Relaxed structures from a DFT study of Te on P's site in GaAl3P4 (P-43m)

They can include metastable forms and reference structures, such as a clean host or a free molecule. Learned potentials proposed many of the starting structures, and made any amorphous part.

A periodic cell (Al18Ga6P23Te, charge +1), relaxed in r2SCAN:
48
Lattice="-5.4726 -5.4726 5.4726 -5.4726 5.4726 5.4726 -5.4726 0 -10.9453" pbc="T T T"
P -6.872 1.353 -6.819
Al -8.052 -2.577 -5.629
Ga -5.445 0.028 -5.465
Al -8.226 2.729 -5.457
Te -9.579 -4.107 -4.112
P -6.806 -1.335 -4.092
P -9.573 1.359 -4.107
Al -2.75 -0.016 -2.761
Al -10.922 2.73 -2.757
Al -8.202 0.015 -2.736
Al -5.45 2.719 -2.729
Al -11.097 -2.579 -2.586
P -4.104 -1.368 -1.372
P -12.277 1.354 -1.396
P -6.837 1.37 -1.371
P -6.804 -4.088 -1.337
P -9.558 -1.336 -1.34
P -9.586 4.071 -1.335
Al -8.201 -2.732 0.011
Ga -10.919 0.029 0.031
Ga -5.479 -0.01 -0.016
Al -8.199 2.714 0.018
P -4.117 1.367 1.337
P -9.56 -4.096 1.365
P -12.273 -1.401 1.351
P -6.84 -1.362 1.366
P -9.561 1.369 1.394
P -6.839 4.098 1.365
Al -5.476 -2.733 2.718
Al -8.199 -0.008 2.745
Al -2.755 0.029 2.701
Al -10.927 2.737 2.736
Al -5.481 2.711 2.709
Al -13.521 -0.152 2.892
P -6.878 -4.089 4.063
P -9.572 -1.367 4.1
P -4.119 -1.334 4.067
P -6.842 1.371 4.101
P -4.091 4.067 4.061
Ga -5.639 5.309 5.302
Al -8.226 -2.737 5.468
Ga -10.928 -0.015 5.49
Ga -5.474 0.018 5.467
Al -8.231 2.717 5.46
P -6.873 -1.336 6.821
P -9.588 1.374 6.842
P -6.879 4.069 6.852
Al -8.228 0.025 8.198

A periodic cell (Al36Ga12P47Te, charge +1), relaxed in r2SCAN:
96
Lattice="5.4726 10.9453 5.4726 5.4726 5.4726 -10.9453 -5.4726 10.9453 -5.4726" pbc="T T T"
P 1.358 15.017 -12.281
Ga 0.001 10.948 -10.946
Al 2.748 13.662 -10.922
Ga 0.005 16.426 -10.927
Al 2.735 19.152 -10.921
P 4.071 9.609 -9.59
P 1.371 12.314 -9.578
P -1.368 15.05 -9.579
P 4.108 15.05 -9.573
P 1.372 17.787 -9.567
P 4.104 20.526 -9.572
Al -0.007 8.213 -8.206
Al 2.717 10.964 -8.198
Al 0.023 13.691 -8.231
Al 5.47 13.681 -8.205
Al 2.744 16.416 -8.206
Al 5.471 19.152 -8.208
Al 2.732 21.886 -8.205
Al 5.478 24.604 -8.212
Al 5.32 8.368 -8.05
P -1.34 12.306 -6.878
P 4.066 6.834 -6.813
P 1.368 9.576 -6.842
P 6.851 9.613 -6.801
P 4.1 12.32 -6.84
P 1.376 15.048 -6.847
P 6.835 15.05 -6.84
P 4.104 17.79 -6.844
P 1.368 20.522 -6.839
P 6.837 20.523 -6.843
P 4.1 23.259 -6.844
Al -2.579 13.84 -5.625
Al 2.739 2.74 -5.479
Ga -0.001 5.476 -5.471
Ga 0.019 10.952 -5.468
Al 2.74 13.686 -5.47
Al 8.177 13.654 -5.478
Ga 0.032 16.442 -5.487
Ga 5.468 16.42 -5.472
Al 2.744 19.159 -5.478
Al 8.185 19.151 -5.468
Al 2.714 8.218 -5.449
Ga 5.457 10.968 -5.441
P 1.368 6.841 -4.102
P -1.336 9.544 -4.115
P 4.099 9.575 -4.096
Te -4.108 12.311 -4.107
P 1.378 12.315 -4.101
P 6.832 12.315 -4.084
P 4.106 15.05 -4.105
P 9.538 15.011 -4.093
P -1.328 15.085 -4.095
P 1.389 17.788 -4.113
P 6.833 17.792 -4.099
P 4.107 20.525 -4.109
Al 2.748 5.491 -2.756
Al -0.006 19.126 -2.768
Al 2.733 21.892 -2.76
Al 0.024 8.19 -2.724
Al 5.476 8.214 -2.733
Al 2.739 10.944 -2.729
Al 0.024 13.68 -2.737
Al 5.467 13.687 -2.729
Al 2.74 16.413 -2.74
Al 8.185 16.419 -2.739
Al -2.579 10.79 -2.578
P 1.356 4.137 -1.402
P -1.374 6.843 -1.375
P 4.106 6.847 -1.373
P 1.373 9.577 -1.365
P 4.1 12.318 -1.37
P 1.374 15.053 -1.368
P 6.837 15.051 -1.365
P -1.371 17.788 -1.37
P 4.101 17.787 -1.372
P 1.38 20.483 -1.408
P -1.338 12.329 -1.339
Ga 0.003 5.495 0.004
Al 2.741 8.208 -0.002
Ga 0.023 10.94 0.023
Ga 5.473 10.948 -0.006
Al 2.737 13.68 -0.001
Ga -0.003 16.412 -0.002
Al 2.733 19.132 0.006
P 1.371 6.849 1.371
P 4.106 9.578 1.362
P 1.372 12.32 1.372
P 6.846 12.319 1.36
P 4.103 15.05 1.364
P 1.37 17.777 1.37
Al 2.734 5.485 2.733
Al 2.714 10.932 2.715
Al 5.477 13.678 2.713
Al 2.738 16.408 2.738
P 4.066 12.33 4.066
Ga 5.298 10.771 5.298

A periodic cell (Al18Ga6P23Te, charge +1), relaxed in HSE06:
48
Lattice="-5.4726 -5.4726 5.4726 -5.4726 5.4726 5.4726 -5.4726 0 -10.9453" pbc="T T T"
P -6.872 1.353 -6.819
Al -8.052 -2.577 -5.629
Ga -5.445 0.028 -5.465
Al -8.226 2.729 -5.457
Te -9.579 -4.107 -4.112
P -6.806 -1.335 -4.092
P -9.573 1.359 -4.107
Al -2.75 -0.016 -2.761
Al -10.922 2.73 -2.757
Al -8.202 0.015 -2.736
Al -5.45 2.719 -2.729
Al -11.097 -2.579 -2.586
P -4.104 -1.368 -1.372
P -12.277 1.354 -1.396
P -6.837 1.37 -1.371
P -6.804 -4.088 -1.337
P -9.558 -1.336 -1.34
P -9.586 4.071 -1.335
Al -8.201 -2.732 0.011
Ga -10.919 0.029 0.031
Ga -5.479 -0.01 -0.016
Al -8.199 2.714 0.018
P -4.117 1.367 1.337
P -9.56 -4.096 1.365
P -12.273 -1.401 1.351
P -6.84 -1.362 1.366
P -9.561 1.369 1.394
P -6.839 4.098 1.365
Al -5.476 -2.733 2.718
Al -8.199 -0.008 2.745
Al -2.755 0.029 2.701
Al -10.927 2.737 2.736
Al -5.481 2.711 2.709
Al -13.521 -0.152 2.892
P -6.878 -4.089 4.063
P -9.572 -1.367 4.1
P -4.119 -1.334 4.067
P -6.842 1.371 4.101
P -4.091 4.067 4.061
Ga -5.639 5.309 5.302
Al -8.226 -2.737 5.468
Ga -10.928 -0.015 5.49
Ga -5.474 0.018 5.467
Al -8.231 2.717 5.46
P -6.873 -1.336 6.821
P -9.588 1.374 6.842
P -6.879 4.069 6.852
Al -8.228 0.025 8.198

A periodic cell (Al18Ga6P23Te, net moment 1 μB), relaxed in HSE06:
48
Lattice="-5.4726 -5.4726 5.4726 -5.4726 5.4726 5.4726 -5.4726 0 -10.9453" pbc="T T T"
P -6.874 1.349 -6.82
Al -8.043 -2.557 -5.645
Ga -5.453 0.011 -5.471
Al -8.223 2.74 -5.46
Te -9.587 -4.098 -4.117
P -6.808 -1.339 -4.085
P -9.578 1.363 -4.109
Al -2.751 0.007 -2.766
Al -10.932 2.739 -2.755
Al -8.213 0.009 -2.744
Al -5.446 2.721 -2.726
Al -11.115 -2.555 -2.574
P -4.099 -1.354 -1.377
P -12.275 1.347 -1.393
P -6.846 1.375 -1.38
P -6.813 -4.085 -1.343
P -9.556 -1.336 -1.337
P -9.588 4.065 -1.336
Al -8.197 -2.734 0.017
Ga -10.924 0.013 0.033
Ga -5.478 0.013 -0.02
Al -8.191 2.717 0.023
P -4.112 1.373 1.342
P -9.571 -4.093 1.356
P -12.282 -1.4 1.359
P -6.84 -1.348 1.361
P -9.564 1.376 1.39
P -6.836 4.112 1.365
Al -5.488 -2.732 2.71
Al -8.199 0.01 2.742
Al -2.753 0.017 2.708
Al -10.921 2.736 2.743
Al -5.487 2.712 2.705
Al -13.536 -0.152 2.884
P -6.878 -4.083 4.064
P -9.575 -1.353 4.098
P -4.129 -1.334 4.065
P -6.842 1.378 4.104
P -4.09 4.063 4.062
Ga -5.646 5.295 5.298
Al -8.234 -2.738 5.456
Ga -10.927 0.012 5.489
Ga -5.475 0.011 5.468
Al -8.239 2.717 5.455
P -6.881 -1.336 6.812
P -9.582 1.379 6.852
P -6.885 4.065 6.855
Al -8.222 0.013 8.206

A periodic cell (Al18Ga6P23Te, charge +1), relaxed in DD-RSH-CAM:
48
Lattice="-5.4726 -5.4726 5.4726 -5.4726 5.4726 5.4726 -5.4726 0 -10.9453" pbc="T T T"
P -6.878 1.358 -6.823
Al -8.052 -2.577 -5.629
Ga -5.445 0.027 -5.466
Al -8.226 2.73 -5.457
Te -9.574 -4.102 -4.107
P -6.811 -1.34 -4.086
P -9.568 1.364 -4.102
Al -2.75 -0.015 -2.761
Al -10.923 2.73 -2.757
Al -8.202 0.016 -2.736
Al -5.45 2.719 -2.729
Al -11.097 -2.579 -2.586
P -4.098 -1.374 -1.378
P -12.283 1.359 -1.401
P -6.843 1.375 -1.376
P -6.809 -4.083 -1.341
P -9.551 -1.342 -1.346
P -9.58 4.065 -1.341
Al -8.201 -2.732 0.012
Ga -10.919 0.028 0.03
Ga -5.478 -0.011 -0.017
Al -8.199 2.714 0.018
P -4.112 1.372 1.342
P -9.555 -4.091 1.37
P -12.279 -1.406 1.357
P -6.845 -1.368 1.372
P -9.556 1.375 1.399
P -6.845 4.093 1.371
Al -5.477 -2.733 2.718
Al -8.199 -0.007 2.745
Al -2.755 0.03 2.701
Al -10.927 2.736 2.736
Al -5.481 2.711 2.709
Al -13.521 -0.151 2.892
P -6.883 -4.083 4.059
P -9.566 -1.373 4.094
P -4.113 -1.34 4.061
P -6.848 1.376 4.096
P -4.085 4.061 4.055
Ga -5.638 5.308 5.302
Al -8.226 -2.736 5.468
Ga -10.928 -0.016 5.489
Ga -5.474 0.017 5.466
Al -8.231 2.718 5.46
P -6.878 -1.341 6.827
P -9.582 1.379 6.847
P -6.884 4.064 6.858
Al -8.228 0.026 8.198

A periodic cell (Al18Ga6P23Te, net moment 1 μB), relaxed in DD-RSH-CAM:
48
Lattice="-5.4726 -5.4726 5.4726 -5.4726 5.4726 5.4726 -5.4726 0 -10.9453" pbc="T T T"
P -6.88 1.354 -6.825
Al -8.043 -2.557 -5.645
Ga -5.452 0.01 -5.472
Al -8.223 2.74 -5.459
Te -9.582 -4.093 -4.112
P -6.813 -1.344 -4.079
P -9.572 1.368 -4.104
Al -2.751 0.008 -2.766
Al -10.932 2.739 -2.754
Al -8.213 0.01 -2.744
Al -5.446 2.721 -2.726
Al -11.116 -2.555 -2.574
P -4.093 -1.36 -1.383
P -12.281 1.352 -1.398
P -6.852 1.38 -1.385
P -6.818 -4.08 -1.347
P -9.549 -1.342 -1.344
P -9.582 4.059 -1.342
Al -8.197 -2.733 0.017
Ga -10.924 0.012 0.032
Ga -5.477 0.012 -0.021
Al -8.192 2.717 0.024
P -4.107 1.378 1.347
P -9.566 -4.088 1.361
P -12.287 -1.405 1.365
P -6.846 -1.354 1.367
P -9.559 1.381 1.395
P -6.842 4.107 1.371
Al -5.488 -2.733 2.71
Al -8.2 0.012 2.742
Al -2.753 0.019 2.708
Al -10.922 2.736 2.743
Al -5.487 2.712 2.705
Al -13.536 -0.151 2.884
P -6.883 -4.078 4.059
P -9.569 -1.359 4.092
P -4.123 -1.34 4.059
P -6.848 1.383 4.1
P -4.084 4.057 4.056
Ga -5.646 5.294 5.297
Al -8.234 -2.738 5.456
Ga -10.927 0.011 5.488
Ga -5.475 0.01 5.468
Al -8.239 2.718 5.455
P -6.886 -1.341 6.819
P -9.577 1.384 6.858
P -6.89 4.06 6.861
Al -8.222 0.014 8.206
